DFT results

compound, space group, system, method, remark, result
4H-SiC, P63mc, "Te on C's site, 4H polytype, quasi-cubic (k) C site, neutral, 1e20 defects/cm³, averaged over directions", r2SCAN + T-matrix and Boltzmann transport, this method missed its lab check, lattice thermal conductivity κ_L at 300 K in the mass-only approximation for defect scattering 152 W m-1 K-1; LTC at 300 K with the defect modelled solely by changes in interatomic force constants 258 W m-1 K-1
wurtzite AlN, P63mc, "P on N's site, charge +1, 1 unpaired electron, no free-carrier scattering, 1e20 defects/cm³, averaged over directions", HSE06 (partly with r2SCAN force constants) + T-matrix and Boltzmann transport, the same calculation in r2SCAN missed its lab check on dopants that give free carriers; the defect's scattering is probably a little low; leaves out scattering by the defect's spin or reorientation, "lattice thermal conductivity (T = 300 K, boundary mean free path Λ_b = 20 nm) 25.7 W m-1 K-1; lattice thermal conductivity (T = 300 K, boundary mean free path Λ_b = 100 nm) 48.4 W m-1 K-1; lattice thermal conductivity (T = 300 K, boundary mean free path Λ_b = 1000 nm) 76.1 W m-1 K-1"